Compound; Space group; Case; Theory; Remark; ¹⁷O CQ [MHz]; Voronoi atomic spin population ρ [electrons]
monoclinic HfO2; P21/c; Fe on Hf's site, charge +2, spin 3, about C1 symmetry, nucleus: O with 3 Hf at 2.14 to 2.21 Å, 2.91 Å from the atom with the most spin; r2SCAN on HSE06 geometries; a lower, rearranged state exists; -10.9; 0.683